Calculated properties

MACE-MPA-0 (machine-learned potential) predicts that ordered In$_{0.4}$Sc$_{0.6}$N (R3m, no. 160) has an incompressibility of 122 GPa.
PET-OMat-S (machine-learned potential) gives Al$_{2}$ZnPt$_{5}$ (Cmmm, no. 65) a min. optical phonon freq. at Γ (imag. as negative) of 32.99 cm-1.
OFR2 predicts that Ca2PdCuP2 (P-6m2) (+2% biaxial strain in the (0001) plane) has a V/N of 19.4 Å^3/atom.
WC gives B2 SnTe (at a pressure of 2 GPa) a DOS near E$_{F}$ (about ±0.2 eV) of 0.677 states/eV per atom and an avg. Fermi velocity v$_{F}$ of 8.675 10⁵ m/s.